Simulation summary

Within LAK on r²SCAN geometries, a Ga atom (bonded to 4 O; 3.29 Å from the defect) at an O vacancy holding one H (charge +1; as H on metal; the missing O was bonded to 3 Ga; nearest metals Ga at 1.9 Å, Ga at 2.2 Å, Ga at 2.2 Å, Ga at 3.2 Å and Ga at 3.4 Å) in non-crystalline Ga2O3 (remark: such values missed their lab check; a learned potential made the glass) is found to have a ⁷¹Ga quadrupole coupling constant (C_Q) of 8.6 MHz. Within r2SCAN, a Ga atom (bonded to 4 O; 3.67 Å from the defect) at an O vacancy (charge 0; the missing O was bonded to 1 In and 2 Ga; nearest metals In at 1.6 Å, Ga at 1.7 Å, Ga at 2.4 Å, Ga at 3.2 Å and Ga at 3.7 Å) in amorphous In-Ga oxide (In:Ga = 1:2) (remark: such values missed their lab check; a learned potential made the glass) is found to have a ⁷¹Ga quadrupole coupling constant (C_Q) of 14.2 MHz and an EFG tensor asymmetry of 0.88. Within LAK on r²SCAN geometries, a Ga atom (bonded to 4 O at 1.80 to 1.89 Å) (the 2nd highest in coupling of 3 such) in amorphous ternary oxide containing gallium and zinc in a mole ratio of 5 to 1 (defect-free, melt-quenched sample 5) (remark: such values missed their lab check; a learned potential made the glass; the sign means little, as η is near 1) is found to have a ⁷¹Ga quadrupole coupling constant (C_Q) of -17.5 MHz. Within LAK on r²SCAN geometries, a Ga atom (with a share of the trapped electrons; neighbours O at 1.87, 1.93 and 1.95 Å; nearest metal Ga at 2.49 Å; 1.63 Å from the defect) at an O vacancy (charge 0; the missing O was bonded to 2 Ga and 2 Zn; nearest metals Ga at 1.2 Å, Ga at 1.6 Å, Zn at 2.4 Å, Zn at 2.4 Å and Zn at 3.4 Å) in amorphous Ga-Zn oxide (Ga:Zn = 1:1) (remark: such values missed their lab check; a learned potential made the glass) is found to have a ⁷¹Ga quadrupole coupling constant (C_Q) of -19.3 MHz and an EFG tensor asymmetry of 0.42. Within r2SCAN, a Ga atom (bonded to 5 O; 3.82 Å from the defect) at interstitial H (charge +1; as a hydroxyl; nearest metals Ga at 2.3 Å, Ga at 2.5 Å, In at 2.5 Å, Ga at 2.6 Å and Ga at 3.0 Å) in amorphous ternary oxide containing indium and gallium in a mole ratio of 1 to 5 (remark: such values missed their lab check; a learned potential made the glass) is found to have a ⁷¹Ga quadrupole coupling constant (C_Q) of -11.9 MHz and an EFG tensor asymmetry of 0.18. A Ga atom (with a share of the trapped electrons; neighbours O at 1.91, 1.93 and 1.96 Å; nearest metal Zn at 2.37 Å; 2.37 Å from the defect) at an O vacancy holding one H (charge -1; as H on metal; the missing O was bonded to 2 Ga and 1 Zn; nearest metals Zn at 1.8 Å, Ga at 1.8 Å, Ga at 2.4 Å, Ga at 3.0 Å and Ga at 3.2 Å) in amorphous ternary oxide containing gallium and zinc in a mole ratio of 2 to 1 was studied in HSE06 on r²SCAN geometries (remark: such values missed their lab check; a learned potential made the glass; it may ionize in a larger cell; metals trap two of the electrons), where its ⁷¹Ga quadrupole coupling constant (C_Q) equals 17.6 MHz and its EFG tensor asymmetry equals 0.89. A Ga atom (bonded to 4 O; 2.56 Å from the defect) at an O vacancy holding two H (charge 0; as two H on metals; the missing O was bonded to 2 In and 2 Ga; nearest metals Ga at 2.2 Å, In at 2.3 Å, In at 2.4 Å, Ga at 2.5 Å and In at 3.4 Å) in amorphous In-Ga-Zn-O (In:Ga:Zn = 2:3:1) was studied in r2SCAN (remark: such values missed their lab check; a learned potential made the glass), where its ⁷¹Ga quadrupole coupling constant (C_Q) equals -34.6 MHz and its EFG tensor asymmetry equals 0.18.